Compound; System; Functional; Breaking C-H bond distance at the TS [Å]; TS imaginary mode frequency with a frozen slab (absolute value) [cm-1]; Transition-state net Bader charge of the adsorbate [e]; ΔE_ZPE‡ for the forward reaction [eV]
reaction Ru(EtCp)(dmpd)* → Ru(CH3C(CH)CHC(CH2)CH3)(EtCp)* + H* on Ru(0001); dmpd: 2,4-dimethylpentadienyl; rev-vdW-DF2; 1.45; 548; -0.23; -0.24